Calculated properties

r2SCAN predicts that TmCoSi2 [Cmcm] has a plasma frequency along the a axis of 5.2 eV, a b-axis plasma energy of 2.8 eV and a c-axis plasma frequency of 6.0 eV.
r2SCAN predicts that BaPdSi [P2_13] has a Drude plasma energy of 2.2 eV, a ⟨v_F²⟩^(1/2) of 0.47 ×10⁶ m/s, an ω_log of 16 meV, a coupling-weighted RMS phonon energy of 22 meV, an Eliashberg function moment 2∫ω α²F(ω) dω of 86 meV² and an energy below which phonons contribute 50% of the EPC constant λ of 15 meV.